Simulation summary

Formula  System  Theory  Remark  Valence band edge relative to the wurtzite VBM, with levels aligned at the anions [eV]  CBM relative to wurtzite CBM (aligned at the anions) [eV]
zinc blende AlN with Mg on 12.5% of the cation sites and Zr on 12.5% of the cation sites  stress-free, one quasi-random Al36Mg6Zr6N48 cell  HSE06 on r²SCAN+rVV10 geometries  not checked against measurements  -0.20  -0.18
zinc blende ZnO with Li on 16.7% of the cation sites and In on 16.7% of the cation sites  stress-free, one quasi-random Zn32Li8In8O48 cell  HSE06 on r²SCAN+rVV10 geometries  not checked against measurements  -0.26  0.00
zb-ZnO:Zr with Zr on 2.08% of cation sites and compensating cation vacancies on 2.08%  σ = 0, single SQS configuration, Zn<sub>46</sub>ZrO<sub>48</sub>  HSE06 on r²SCAN+rVV10 geometries  not checked against measurements  -0.09  -0.11
zinc-blende AlN co-doped with 2.08% Ti on the cation sublattice and 2.08% C on the anion sublattice  σ = 0, single SQS configuration, Al<sub>47</sub>TiCN<sub>47</sub>  HSE06 on r²SCAN+rVV10 geometries  not checked against measurements  -0.02  -1.01
Li/Hf co-doped zinc-blende GaN (4.17% Li and 8.33% Hf, as fractions of cation sites)  σ = 0, single SQS configuration, Ga<sub>42</sub>Hf<sub>4</sub>Li<sub>2</sub>N<sub>48</sub>  HSE06 on r²SCAN+rVV10 geometries  not checked against measurements  0.08  -0.25
(Be, Hf) co-doped layered hexagonal AlN with 12.5% Be and 12.5% Hf on the cation sites, layers held flat  σ = 0, single SQS configuration, Al<sub>36</sub>Be<sub>6</sub>Hf<sub>6</sub>N<sub>48</sub>  HSE06 on r²SCAN+rVV10 geometries  not checked against measurements  1.22  0.21
(Li, Al) co-doped layered hexagonal ZnO with 16.7% Li and 16.7% Al on the cation sites, layers held flat  σ = 0, single SQS configuration, Zn<sub>32</sub>Li<sub>8</sub>Al<sub>8</sub>O<sub>48</sub>  HSE06 on r²SCAN+rVV10 geometries  not checked against measurements  0.07  0.09
(Be, Hf) co-doped layered hexagonal GaN with 12.5% Be and 12.5% Hf on the cation sites, layers held flat  σ = 0, single SQS configuration, Ga<sub>36</sub>Be<sub>6</sub>Hf<sub>6</sub>N<sub>48</sub>  HSE06 on r²SCAN+rVV10 geometries  not checked against measurements  0.76  -0.02